First-principles data

* 2H-aluminum nitride, S$_{N}$–V$_{Al}$ pair, charge -1, spin 1/2, about C1 symmetry, nucleus: Al with 4 N at 1.87 to 1.89 Å, 1.89 Å from the atom with the most spin: r²SCAN on HSE06 geometries e²qQ/h of ²⁷Al 4.26 MHz, ∫(ρ↑ − ρ↓) dV over the atom's Voronoi cell 0.001 electrons
* alpha-alumina, La$_{Al}$–Y$_{Al}$ pair, charge -1, spin 1/2, about C1 symmetry, nucleus: Al with 6 O at 1.83 to 2.01 Å, 2.98 Å from the atom with the most spin: PBEsol on HSE06 geometries e²qQ/h of ²⁷Al -4.15 MHz, ∫(ρ↑ − ρ↓) dV over the atom's Voronoi cell 0.005 electrons